DFT results

Co6NiTa2V2 (space group P3m1), -3% biaxial strain in the (0001) plane by rMS-RPBEl -> density of electronic states g(E) within roughly 0.4 eV on either side of the Fermi level 0.795 states/eV per atom
dibismuth triselenide (Bi2Se3) (space group R-3, rhombohedral) by PBEsol (remark: doubtful) -> hole eff. mass (directional harmonic avg.) 0.198 m₀ [experimental value: Bi2Se3 (R-3m): hole mass 0.125 m_e]
Ta2SrBa3O9 (space group P63/m, hexagonal), under 9 GPa pressure by HSE06 -> theoretical E_gap 5.67 eV
VLiPO (space group Pmma, orthorhombic) by PET-OMat-S (machine-learned potential) (remark: doubtful: it relaxed to a cell whose proportions differ from the given one's by over 8%) -> θ_D from the mean sound velocity 384.4 K